Calculations on the recoil ejection of Br from the surface of hydroxylated monoclinic HfO2(001), with 7.6 bridging OH per nm², then modified (OH replaced by Br: 0.9 per nm²) (kick along the outward normal to the Br atom, which has 1 Br-Hf bond to the surface and is outermost, 1.06 nm² cell at 0 K, one trajectory after a recoil of 5.766 eV) with r²SCAN molecular dynamics yield a magnetic moment within the Br's atomic spheres (at 14.8 fs) of 0.00 μB, a magnetic moment within the Br's atomic spheres (at 28.3 fs) of 0.00 μB, a magnetic moment within the Br's atomic spheres (at 43.3 fs) of 0.00 μB, a magnetic moment within the Br's atomic spheres (at 59.8 fs) of 0.00 μB and a magnetic moment within the Br's atomic spheres (at 77.8 fs) of 0.00 μB.